Simulation summary

Cd2PCl, two-dimensional crystal / LDA (remark: doubtful) / work function: 4.9 eV
WSeTe, two-dimensional crystal, 180°-twisted bilayer with Se in the hollow position / r2SCAN+rVV10 / calculated energy band gap: 0.8 eV
PdAgLiO2 (Imm2, orthorhombic) / SevenNet-0 (machine-learned potential) / ΔEf: -0.7 eV atom⁻¹
InGaSb2 (P3m1), 1 + 1 superlattice / r²SCAN / cell volume per atom: 32 Å³/atom
GaAlInN3 (Pmm2, orthorhombic), superlattice with 1/1 periodicity / PBEsol+D3(BJ) / conduction-band effective mass: 0.15 m0
LiSc (P4/mmm), 1 + 1 superlattice / LDA / near-Fermi-level density of states (DOS, window half-width ≈ 0.4 eV): 1.112 states/eV per atom
BiSnSbTe4, two-dimensional crystal, bilayer, 0° twist, Te atop Te / WC / calculated Eg (direct): 0.734 eV
InS, sheet, two layers, parallel, S over a hollow / LDA / calculated Eg (direct): 1.266 eV
ordered Mn3In0.5Ga0.5C (Fm-3m, cubic), superlattice with 1/1 periodicity / PET-OMat-S (machine-learned potential) / ΔEf: -0.1 eV atom⁻¹
lead selenide, two-dimensional crystal, 180°-twisted bilayer, Pb-on-Pb stacking / rVV10 / calculated Eg (direct): 0.630 eV
RuBiO3 (R3c, rhombohedral) / r²SCAN (remark: doubtful: it includes the strain energy of another functional's geometry) / ΔEf: -1.1 eV atom⁻¹
WNbSe2S2 (P-6m2, hexagonal), superlattice with 4/4 periodicity / PBE+D3(BJ) / ΔEf: -0.9 eV atom⁻¹
Hf2N2IBr, sheet, two layers, parallel, I over Hf / HSE06@PBE (remark: doubtful) / conduction band minimum below the vacuum level: 4.3 eV
Bi2Se2Te, two-dimensional crystal, bilayer, 0° twist, Se atop Te / HSE06@PBE / conduction band minimum below the vacuum level: 4.6 eV
SiC3 (P-4m2) / GGA-PBE / D_calc: 3.296 g/cm^3 / mean NN distance: 1.697 Å / lattice parameter a: 2.803 Å / c: 4.112 Å / mean bond length at the Si site for 4-fold coordination: 1.835 Å
ordered Mg0.5Zn0.25Cd0.25O (P-4m2, tetragonal), superlattice with 2/2 periodicity / MACE-MPA-0 (machine-learned potential) / ΔEf: -2.0 eV atom⁻¹